Calculated properties

Calculations on HfGe2Si3N8 (space group R-3m, rhombohedral) with B1WC yield a calculated maximum gap around the Fermi energy of 2.209 eV and a calculated energy separation between the highest filled and lowest empty states of 2.209 eV. With r2SCAN+rVV10, we obtain for a 2D form of Sb2STe2 (space group R-3m, rhombohedral) (2 monolayers) a hole effective mass mh* harmonically averaged over directions of 0.425 mₑ. With PBEsol+SOC, we obtain for the (101) surface of U2N2Te (space group I4/mmm) (3.7 Å film) a net magnetization of 0.64 μB/atom. With hybrid DFT (HSE06), we obtain for Pb2SnMgS4 (space group P-1, triclinic) a cell volume per atom of 23.9 Å³ per atom.